compound	space group	system	method	Ar LVM energy (lowest of 3 modes, fixed host) [meV]	energy quantum of the second-highest of the three localised argon vibrations with the host held fixed [meV]	highest vibrational mode energy ħω of Ar (host atoms fixed) [meV]
TiSi2	Cmcm	Ar migration by the interstitial mechanism, on the way Ar takes a site of Si and pushes that atom out, at the highest saddle for diffusion along [001], Ar next to 2 Ti and 8 Si, host Si displaced off the lattice sites	r2SCAN meta-GGA	21	28	37